DFT results

PET-MAD-S 1.6 (machine-learned potential) predicts that Ti<sub>4</sub>C<sub>3</sub>N (No. 123) has an energy of formation of -1.31 eV per atom.
HSE gives LaHf<sub>3</sub> (No. 187) an energy of formation of 0.17 eV per atom.
r²SCAN gives Ta<sub>2</sub>MnFeRu<sub>4</sub> (No. 139) an energy of formation of -0.33 eV per atom.
HSE gives Fe4Co2Al3Si3 (Imm2) an energy of formation of -0.19 eV per atom.
r²SCAN predicts that YHfAl (No. 129) has an energy of formation of -0.28 eV per atom.
r2SCAN+D3(BJ) gives Au2AsPSe8 (P1) an energy of formation of -0.03 eV per atom.
optB86b-vdW gives TiTaHfRu<sub>3</sub> (No. 156) an energy of formation of -0.61 eV per atom.
rSCAN predicts that TaIr (No. 123) has an energy of formation of -0.65 eV per atom.